First-principles data

Task: estimate the DFT (PBEsol) result for LaY3Hf4O14 in R-3m (-1% biaxial strain in the (0001) plane).
Answer: electron band mass 0.66 mₑ

Task: estimate the TM result for Zn2BeSe2Te in P3m1 (+2.25% biaxial strain in the (10-10) plane).
Answer: electron band mass 0.14 mₑ

Q: What does DFT-LDA give for C6H8B2Te4 in P-1?
A: The electron band mass is 1.80 mₑ.

Task: estimate the WC result for ordered Mg0.5Cd0.5S0.75Se0.25 in C2.
Answer: electron band mass 0.18 mₑ

Task: estimate the WC result for SnCdNa2Cl6 in R3.
Answer: electron band mass 0.78 mₑ

Task: estimate the PBEsol+SOC result for CuPt-ordered Ga2PAs in R3m (at 1.5 GPa).
Answer: electron band mass 0.11 mₑ

Q: What does rVV10 give for hexachlorobenzene (C6Cl6) (+1% biaxial strain in the (100) plane)?
A: The electron band mass is 0.72 mₑ.

Q: What does r2SCAN+D3(BJ) give for CdI2-type hafnium diselenide (+3% uniaxial strain along [0001], other dimensions held)?
A: The electron band mass is 0.49 mₑ.

Task: estimate the DFT (r2SCAN) result for ordered BeHg0.5Zn0.5Te0.5Se1.5 in Cm (+1.6% biaxial strain in the (001) plane).
Answer: electron band mass 0.14 mₑ

Task: estimate the r2SCAN+rVV10 result for HfSrGe2O6 in F-43m (remark: doubtful).
Answer: electron band mass 0.38 mₑ

Q: What does r2SCAN+D3(BJ) give for C10H18Br2N4Te2Sn in P-1 (remark: doubtful)?
A: The electron band mass is 1.66 mₑ.

Q: What does hybrid DFT (HSE06) give for Fr2AsOF5 in I4mm (at 1.5 GPa)?
A: The electron band mass is 0.57 mₑ.